First-principles data

According to r2SCAN meta-GGA, the Al2O3/crystalline Cr3Al interface, with 2 O/nm² at the interface (remark: a learned potential made the glass; this method failed its lab check) has an effective workfunction Φ_eff of 4.289 eV.

At the r2SCAN meta-GGA level, the HfO2/In interface (remark: a learned potential made the glass; this method failed a lab check: effective work function on HfO₂) shows an effective workfunction Φ_eff of 4.028 eV.

According to r2SCAN meta-GGA, the Al2O3/crystalline Ti3YN4 interface, with 4.5 O/nm² at the interface (remark: a learned potential made the glass; this method failed its lab check) has an effective workfunction Φ_eff of 5.024 eV.

At the r2SCAN meta-GGA level, the ZrO2/crystalline NbAlN2 interface, with 7 O/nm² at the interface (remark: a learned potential made the glass; this method failed its lab check) shows an effective workfunction Φ_eff of 4.585 eV.

At the r2SCAN meta-GGA level, crystalline ReTa on amorphous HfO2 (remark: a learned potential made the glass; this method failed its lab check) shows an effective workfunction Φ_eff of 4.019 eV.

At the r2SCAN meta-GGA level, crystalline Ni3Tc on amorphous Al2O3 with 7 O/nm² between them (remark: a learned potential made the glass; this method failed its lab check) shows an effective workfunction Φ_eff of 5.967 eV.

At the r2SCAN meta-GGA level, the HfO2/crystalline Ni interface (remark: a learned potential made the glass; this method failed its lab check) shows an effective workfunction Φ_eff of 4.532 eV.

According to r2SCAN meta-GGA, the HfO2/crystalline WZrN2 interface, with 7 O/nm² at the interface (remark: a learned potential made the glass; this method failed its lab check) has an effective workfunction Φ_eff of 4.341 eV.

At the r2SCAN meta-GGA level, crystalline Zr3TiC4 on amorphous HfO2 with 7 O/nm² between them (remark: a learned potential made the glass; this method failed its lab check) shows an effective workfunction Φ_eff of 3.804 eV.

At the r2SCAN meta-GGA level, the ZrO2/ZrSi3 interface (remark: a learned potential made the glass; this method failed a lab check: effective work function on HfO₂) shows an effective workfunction Φ_eff of 3.898 eV.

At the r2SCAN meta-GGA level, crystalline AlOs on amorphous HfO2 with 7 O/nm² between them (remark: a learned potential made the glass; this method failed its lab check) shows an effective workfunction Φ_eff of 4.230 eV.

According to r2SCAN meta-GGA, the Al2O3/Ta3Si interface (remark: a learned potential made the glass; this method failed a lab check: effective work function on HfO₂) has an effective workfunction Φ_eff of 3.914 eV.

According to r2SCAN meta-GGA, the Al2O3/crystalline Ta3WN4 interface, with 7 O/nm² at the interface (remark: a learned potential made the glass; this method failed its lab check) has an effective workfunction Φ_eff of 5.481 eV.

According to r2SCAN meta-GGA, the ZrO2/crystalline Ta3Mo interface, with 2 O/nm² at the interface (remark: a learned potential made the glass; this method failed its lab check) has an effective workfunction Φ_eff of 3.607 eV.

At the r2SCAN meta-GGA level, the ZrO2/largely disordered Cd interface, with 4.5 O/nm² at the interface (remark: a learned potential made the glass; this method failed its lab check) shows an effective workfunction Φ_eff of 4.668 eV.

According to r2SCAN meta-GGA, crystalline MoZrC2 on amorphous HfSiO4 with 2 O/nm² between them (remark: a learned potential made the glass; this method failed its lab check) has an effective workfunction Φ_eff of 4.060 eV.

At the r2SCAN meta-GGA level, the SiO2/Ta3In interface (remark: a learned potential made the glass) shows an effective workfunction Φ_eff of 4.091 eV, a vacuum work function of the separated metal slab of 4.321 eV and an ideal work of separation with unrelaxed surfaces of 0.438 J/m^2.

According to r2SCAN meta-GGA, the HfO2/crystalline Nb3AlN4 interface, with 4.5 O/nm² at the interface (remark: a learned potential made the glass; this method failed its lab check) has an effective workfunction Φ_eff of 4.778 eV.

According to r2SCAN meta-GGA, the SiO2/Fe3Ir interface (remark: a learned potential made the glass) has an effective workfunction Φ_eff of 4.357 eV and a vacuum work function of the separated metal slab of 4.266 eV.

At the r2SCAN meta-GGA level, the Al2O3/crystalline Re3Zn interface (remark: a learned potential made the glass; this method failed its lab check) shows an effective workfunction Φ_eff of 4.759 eV.

According to r2SCAN meta-GGA, the SiO2/FeRu interface (remark: a learned potential made the glass) has an effective workfunction Φ_eff of 4.406 eV, a vacuum work function of the separated metal slab of 4.573 eV and an ideal work of separation with unrelaxed surfaces of 0.819 J/m^2.

At the r2SCAN meta-GGA level, the Al2O3/crystalline Hf3ZrC4 interface, with 2 O/nm² at the interface (remark: a learned potential made the glass; this method failed its lab check) shows an effective workfunction Φ_eff of 5.346 eV.

According to r2SCAN meta-GGA, largely disordered W3La on amorphous ZrO2 (remark: a learned potential made the glass; this method failed its lab check) has an effective workfunction Φ_eff of 3.616 eV.

At the r2SCAN meta-GGA level, crystalline TiWN2 on amorphous HfSiO4 (remark: a learned potential made the glass; this method failed its lab check) shows an effective workfunction Φ_eff of 3.767 eV.